DFT results

r2SCAN+rVV10 gives the (11-20) surface of delta-Al3Ni2 (P-3m1) (8.0 Å film) a work function of 4.85 eV.